Calculated properties

With DFT-r2SCAN, we obtain for the La–Si complex (LaZr–SiZr) in monoclinic zirconium oxide (charge -1, atom: O with 1 Si at 1.67 Å, 1 Zr at 2.15 Å and 1 La at 2.39 Å, 1.7 Å from the defect) a net Bader charge on O in the ground state of -1.49 e and a Bader charge difference Δq of O (defective minus pristine crystal) of -0.19 e.
With transition-state theory with Eckart tunneling on r2SCAN-D4//ωB97X-D3(BJ), we obtain for the gas-phase protolysis SiF4 + HBr → SiBrF3 + HF (remark: the same calculation in ωB97M-V missed its lab check on rates) a log10(k_∞/cm³ molecule⁻¹ s⁻¹) at 100 °C of -33.1, a log10(k_∞/cm³ molecule⁻¹ s⁻¹) at 200 °C of -28.7, a log10(k_∞/cm³ molecule⁻¹ s⁻¹) at 300 °C of -25.8 and a log10(k_∞/cm³ molecule⁻¹ s⁻¹) at 400 °C of -23.7.
With DFT-PBEsol, we obtain for substitutional Si on the Mo sublattice at the (211) twin boundary in C11b MoSi2 (one antisite atom per 0.85 nm²) (remark: not checked against measurements; the antisite atom relaxes over 1 Å off that site) an E_seg at the most stable segregation site, relative to a substitutional site in bulk MoSi2 (negative if bound) of -2.05 eV.
Calculations on the band of the C-C stretch of CH bonded to two C and Pt (mixed with the bend of CH bonded to two C and Pt; the 3rd highest in wavenumber of 4 such; one mode per cell) at the reacting site after the step Pt(MeCp)Me3 → C9H15Pt* + H* (Pt(MeCp)Me3 dissociates at a C-H bond of the ring's methyl) on Ru(0001) with 0.25 ML of O in hcp hollows, (2×2) (1.0 nm² supercell) with r2SCAN+rVV10 (remark: the product may have lower forms) yield a mean length of the bonds involved in the stretch of 1.453 Å, a bond-parallel Cartesian force constant k_∥ between the two bonded atoms of 22.6 eV/Å² and a contribution of the assigned motion to the band of 65 %.
Calculations on the bond-breaking step CH3OH* → CH3O* + H* on iodine-precovered molybdenum (321), 6.3 I nm⁻² (1.11 nm² surface supercell) with optB88-vdW//rev-vdW-DF2 (remark: the same calculation in rev-vdW-DF2 missed its lab check on clean surfaces' barriers; the layer rearranges into a higher form than its reference, and a lower one may exist; any barrier to entering the layer is left out) yield a transition-state energy referenced to the vapor-phase reactant of -0.25 eV.
Calculations on Pt(MeCp)Me3 adsorbed on GaN(0001), with NH2 on three in four of the top Ga atoms and NH3 on the rest (adsorbed as the whole molecule, 0.95 per square nanometre) with ωB97M-V//r2SCAN+rVV10 (remark: not checked against measurements; the slab has an unscreened polarization field) yield an adsorption energy (negative if bound) of -0.69 eV.
Calculations on an O atom (bonded to 1 In, 1 Ga and 2 Zn; 2.68 Å from the defect) at interstitial H (charge -1; as H on metal; nearest metals Ga at 1.6 Å, Zn at 2.6 Å, Ga at 2.8 Å, Zn at 2.9 Å and In at 3.0 Å) in amorphous In-Ga-Zn oxide (In:Ga:Zn = 1:2:1) with DFT-r2SCAN (remark: not checked against measurements; a learned potential made the glass; usually not the lowest form at this charge; includes a lasting rearrangement of the glass; without the cell's charged background, about 0.2 eV higher per unit of positive charge; with the core hole its sign may differ) yield an initial-state O 1s binding energy relative to the average for oxygen in the defect-free film of -0.06 eV and an initial-state ΔBE(O 1s) vs. the same atom without the defect of -0.16 eV.
With binary-encounter-Bethe (BEB) theory on G0W0 levels//ωB97X-D3(BJ), we obtain for gaseous MgCp(SiH3) (name: (cyclopentadienyl)(silyl)magnesium) (remark: not checked against measurements) a total electron-impact ionization cross section Q_ion(10 eV) of 0.592 Å², a total electron-impact ionization cross section Q_ion(12 eV) of 1.93 Å², a total electron-impact ionization cross section Q_ion(15 eV) of 4.72 Å², a total electron-impact ionization cross section Q_ion(20 eV) of 9.35 Å², a total electron-impact ionization cross section Q_ion(30 eV) of 15.4 Å² and a total electron-impact ionization cross section Q_ion(50 eV) of 19.4 Å².
Calculations on Co at an interstitial site (Co_i) in aluminium nitride (defect charge +1, spin magnetic moment 2 μ_B) with DFT-r2SCAN yield an on-site IFC of Co (softest axis) of 9.1 eV/Å², an intermediate principal value of the onsite force-constant tensor Φ_ii of the cobalt atom of 20.2 eV/Å² and an on-site force constant of Co along the stiffest direction of 20.2 eV/Å².
Calculations on an N atom (bonded to 1 Ge at 1.92 Å and 3 Ga at 1.96 to 2.02 Å; bonded to the added Ge; 1.5 Å into the GaN from the interface at the Ga face (0001) of GaN) at a Ga dangling bond (backed by three N) with Ge in place of the Ga (charge +1; spin moment 1 μB; 0.9 Å into the GaN from the interface at the Ga face (0001) of GaN) in a stack of Al2SiO5 on (0001) GaN with r2SCAN ΔSCF on HSE06 geometries (remark: atoms' shifts narrowly missed their lab check; one small model of the interface; the mean of any spin-split line) yield a ΔBE (N 1s, same atom, with defect minus without) of 1.01 eV.
With r2SCAN+rVV10, we obtain for the band of the Si-O stretch of OH bonded to Hf and Si (one mode per cell) at the reacting site after the step Ge-O-H* + HfCl4 → Ge-O-HfCl3* + HCl (earlier: GeCl4 binds at O-H and loses Cl as HCl, then H2O replaces the grafted group's Cl with OH, releasing HCl (three times)) on Q³ α-cristobalite SiO2(101) surface (4.9 SiOH nm⁻²) (1.6 nm² supercell) (remark: such values missed their lab check in r2SCAN+rVV10; the product may have lower forms; less sure, as it couples to atoms that were held) a harmonic vibrational wavenumber ν̃ of 795 1/cm and a harmonic band position after H → D exchange of 786 1/cm.
With r2SCAN+rVV10, we obtain for a 3-atom Sb cluster on monolayer MoTe2 (lowest heaped or upright form) a minimum Sb-Sb interatomic distance in the cluster of 2.70 Å, a minimum distance to surface Te atoms of 3.84 Å, a cluster charge by Bader (QTAIM) partitioning of 0.02 e, a Hirshfeld net spin population N↑ − N↓ of the cluster of 1.0 μ_B and a cluster–support adhesion energy, E_adh (gas-phase cluster fixed in the adsorbed geometry as reference, positive for binding) of 0.43 eV.
Calculations on a Mo atom (bonded to 1 O at 2.36 Å, 8 Mo at 2.52 to 3.05 Å and 1 La at 3.10 Å; bonded to the added La; in the electrode's outer plane) at La on Mo's site (1.6 Å into the amorphous SiO2 from the electrode's outer plane) in a stack of amorphous SiO2 between Mo(110) electrodes with 1.8 more O per nm² with LAK ΔSCF on r2SCAN geometries (remark: atoms' shifts narrowly missed their lab check; one small model of the interface; the stack has a lower, rebuilt form; includes a wider rearrangement of the stack; atoms move off their sites) yield a ΔBE (Mo 3d, same atom, with defect minus without) of -0.44 eV.
Calculations on Sc on Nb's site in ferroelectric LiNbO3 [R3c] (with the pure elements as reservoirs) with DFT-HSE06 (remark: a hybrid suits this metal reservoir poorly; not checked against measurements) yield a formation energy with the Fermi level at midgap of 0.76 eV, a stable charge state q at midgap E_F of -2 e and a defect formation energy of the -2 charge state for E_F at the valence band edge of 5.89 eV.
Calculations on a Zn atom (bonded to 5 O at 1.98 to 2.18 Å) in amorphous gallium zinc oxide with an atomic Ga:Zn ratio of 1:1 (undefected host, quenched structure no. 6) with HSE06 on r2SCAN geometries (remark: such values missed their lab check; a learned potential made the glass; the sign means little, as η is near 1) yield a ⁶⁷Zn quadrupolar coupling constant C_Q of -20.3 MHz.
With rev-vdW-DF2, we obtain for splitting of chemisorbed SiF2N(CH3)2 into adsorbed SiFN(CH3)2 and a fluorine adatom on Si-terminated Mo5Si3(110) (remark: this method missed its lab check) an energy barrier for the surface reaction from the adsorbed initial state of 0.86 eV.